With transition-state theory on optB88-vdW//r2SCAN+rVV10 (no better than guessing on published processes), we obtain for the initial uptake of WCl5 with no inhibitor on pair of bare Ru(0001) and, as its reference, amorphous SiO2 with 4.1 OH/nm² (at 10 Pa precursor) (remark: r2SCAN+rVV10 missed its lab check on sticking probabilities; first steps on ideal surfaces, not a film's selectivity; one patch of a glass that a learned potential made; the slab has a lower form; this approach missed its lab check on selectivity; uptake on Ru(0001) may be too high) a log10 of the uptake rate ratio of Ru(0001) to SiO2 at 250 °C of 0.1, a log10 of the uptake rate ratio of Ru(0001) to SiO2 at 400 °C of 0.7 and a log10 of the uptake rate ratio of Ru(0001) to SiO2 at 550 °C of 1.2.